{"formula": "dysprosium- and tantalum-doped TiO2 anatase (1 Dy and 1 Ta in place of titanium in 16 formula units)", "case": "lowest-energy config. found, stress σ = 0, s.g. P1", "xc": "r2SCAN+rVV10", "remark": "not checked against measurements", "average bond length d_av of Ti [Å]": 1.946, "shortest bond distance involving titanium [Å]": 1.806, "effective CN of Ti atoms": 5.8, "Δr_max(Ti) from the ideal site [Å]": 0.17, "average bond length d_av of Dy [Å]": 2.164, "shortest bond distance involving dysprosium [Å]": 2.122}
{"formula": "rutile TiO2 codoped with 1 Bi_Ti and 1 F_O per 16 f.u.", "case": "lowest-energy arrangement found, fully relaxed cell, Fmm2", "xc": "r2SCAN+rVV10", "remark": "not checked against measurements; the rutile cell can't hold a distortion that may lower it", "average bond length d_av of Ti [Å]": 1.947, "shortest bond distance involving titanium [Å]": 1.827, "effective CN of Ti atoms": 5.7, "Δr_max(Ti) from the ideal site [Å]": 0.17, "average bond length d_av of Bi [Å]": 2.245, "shortest bond distance involving bismuth [Å]": 2.240}
{"formula": "α-PbO2-type TiO2 with 1 Y for Ti and 1 Sb for Ti in 16 formula units", "case": "lowest arrangement found, stress-free, space group P1", "xc": "r2SCAN+rVV10", "remark": "not checked against measurements; the α-PbO2-type cell's phonons weren't tested", "average bond length d_av of Ti [Å]": 1.939, "effective CN of Ti atoms": 5.4, "average bond length d_av of Sb [Å]": 1.994, "effective CN of Sb atoms": 6, "average bond length d_av of Y [Å]": 2.199, "effective CN of Y atoms": 5.8}
{"formula": "anatase TiO2 co-doped with 1 P on Ti and 1 N on O sites per 16 formula units", "case": "lowest-energy config. found, stress σ = 0, s.g. P1", "xc": "r2SCAN+rVV10", "remark": "not checked against measurements", "average bond length d_av of Ti [Å]": 1.939, "shortest bond distance involving titanium [Å]": 1.769, "effective CN of Ti atoms": 5.7, "Δr_max(Ti) from the ideal site [Å]": 0.43, "average bond length d_av of P [Å]": 1.570, "shortest bond distance involving phosphorus [Å]": 1.533}
{"formula": "In-substituted TiO2 in the brookite phase (2 In replacing Ti, 1 O vacancy, 16-f.u. cell)", "case": "lowest-energy config. found, stress σ = 0, s.g. P1", "xc": "r2SCAN+rVV10", "remark": "not checked against measurements; the brookite cell's phonons weren't tested", "average bond length d_av of Ti [Å]": 1.935, "effective CN of Ti atoms": 5.5, "average bond length d_av of In [Å]": 2.107, "effective CN of In atoms": 5.4}
{"formula": "anatase TiO2 with 4 Sb for Ti and 1 Ti vacancy in 16 formula units", "case": "lowest arrangement found, stress-free, space group P1", "xc": "r2SCAN+rVV10", "remark": "not checked against measurements", "average bond length d_av of Ti [Å]": 1.940, "shortest bond distance involving titanium [Å]": 1.743, "effective CN of Ti atoms": 5.7, "Δr_max(Ti) from the ideal site [Å]": 0.22, "average bond length d_av of Sb [Å]": 1.971, "shortest bond distance involving antimony [Å]": 1.901}